Calculated properties

aqueous [Pd(CH2N5)(CH3N5)(OH)(H2O)], square planar, singlet, ligand bound by 2 ring N, protonated at ring N; ligand, in any protonation state: 5-aminotetrazolate / B3LYP-D4/C-PCM with 12 explicit outer waters / mean bond length from Pd to the ligand's ring N: 2.034 Å / mean bond length from Pd to hydroxide: 1.996 Å / mean bond length from Pd to water: 2.088 Å / number of hydrogen bonds donated to the outer waters: 4 / number of hydrogen bonds accepted from the outer waters: 4